HSE run on β-Si3N4 (space group P63/m), interstitial O, charge +1, spin 1/2, about C1 symmetry, nucleus: Si with 1 O at 1.66 Å and 3 N at 1.68 to 1.70 Å, 2.73 Å from the atom with the most spin (remark: the isotropic part lacks core polarization) finished: ²⁹Si A-tensor principal component of least magnitude = -28.9 MHz, ²⁹Si A-tensor principal component of second-largest magnitude = -29.5 MHz, ²⁹Si HF tensor principal value A_ii (largest in magnitude) = -42.1 MHz